At the transition-state theory on rev-vdW-DF2//r²SCAN+rVV10 level, RuO4 adsorbed on a full inhibitor layer of acetic acid (bound by AcOH + NH2* → C2H3O2* + NH3; 4.3 per nm²), less one molecule per cell, on amorphous Si3N4 with 4.3 NH2 and 4.3 NH per nm² (1.16 nm² cell, gas at 10 Pa) (remark: not checked against measurements; one patch of a glass that a learned potential made; the slab has a lower form; with estimated vibrations) shows a log10 of the equilibrium fractional coverage by the intact molecule at 250 °C, ignoring reactions of -6.8. According to transition-state theory on optB88-vdW//r²SCAN+rVV10, tetrakis(dimethylamido)hafnium adsorbed on a full inhibitor layer of acetic acid (bound by AcOH + OH* → C2H3O2* + H2O; 0.7 per nm²) on methylated amorphous SiO2 with 2.8 Si-CH3/nm² and 1.4 OH/nm² (model of SiOCH) (at a gas pressure of 10 Pa, in a 1.45 nm² simulation cell) (remark: not checked against measurements; one patch of a glass that a learned potential made; the slab may have a lower form; with estimated vibrations) has a log10 of the equilibrium fractional coverage by the intact molecule at 250 °C, ignoring reactions of -5.6. According to transition-state theory on optB88-vdW//r²SCAN+rVV10, MoCl5 adsorbed on a full inhibitor layer of (dimethylamino)dimethyl(octyl)silane (bound by SiMe2(nOct)(NMe2) → SiC11H26N* + CH3*; 1.3 per nm²), less one molecule per cell, on clean W(110) (at a gas pressure of 10 Pa, in a 1.48 nm² simulation cell) (remark: not checked against measurements; the inhibitors move aside, over an unknown barrier; with estimated vibrations) has a log10 of the equilibrium fractional coverage by the intact molecule at 400 °C, ignoring reactions of 0.0. At the transition-state theory on optB88-vdW//r²SCAN+rVV10 level, H2 adsorbed on a full inhibitor layer of pivalic acid (bound by tBuCOOH + OH* → C5H9O2* + H2O; 3.6 per nm²) on amorphous Al2O3 with 7.2 OH/nm² (at a gas pressure of 10 Pa, in a 1.11 nm² simulation cell) (remark: r2SCAN+rVV10 missed its lab check on layers' densities and losses; one patch of a glass that a learned potential made; the slab has a lower form) shows a log10 of the equilibrium fractional coverage by the intact molecule at 250 °C, ignoring reactions of -6.9. According to transition-state theory on rev-vdW-DF2//r²SCAN+rVV10, (cyclopentadienyl)tris(dimethylamido)hafnium adsorbed on a full inhibitor layer of bis(dimethylamino)dimethylsilane (bound by SiMe2(NMe2)2 → SiC6H17N2* + ½ H2; 1.9 per nm²) on clean Ru(0001) (at a gas pressure of 10 Pa, in a 1.57 nm² simulation cell) (remark: not checked against measurements; with estimated vibrations) has a log10 of the equilibrium fractional coverage by the intact molecule at 250 °C, ignoring reactions of -9.8.